First-principles data

Compound	Space group	Functional	Energy of mixing from TiSiO4 and HfSiO4 in the C2 structure [meV/atom]
HfTiSi$_2$O$_8$	P1	DFT (PBE)	-2.841